Computed values

| crystal | space group | theory | long-wavelength refractive index | electronic part of the relative permittivity (εel) | real refractive index (589 nm) | birefringence Δn at long wavelengths | birefringence (λ = 589 nm) | threshold energy for direct absorption of 1 per micrometer [eV] |
|---|---|---|---|---|---|---|---|---|
| lithium oxide (LiO2) | Pbca, no. 61 | r2SCAN shifted to the HSE06 gap | 2.12 | 4.51 | 2.67 | 1.016 | 1.897 | 1.98 |